{"compound": "bare NiSi(010), in the setting Pnma, whose b is the shortest axis", "system": "surface Ni atom (bonded to 4 Si, and to Ti of the adsorbate; 0.1 Å below the adsorbate-free surface's top heavy atom) beside intact adsorbed Ti(OMe)4, coverage 0.89 per nm²", "method": "PBEsol ΔSCF on r2SCAN+rVV10 geometries", "remark": "its lab check passed, but had no case like this; the thin slab distorts; the surface is metastable, as it has a lower form; partly dissociated, with a bond stretched by over 18%", "XPS chemical shift of Ni 2p3/2 from the substrate component [eV]": -0.26}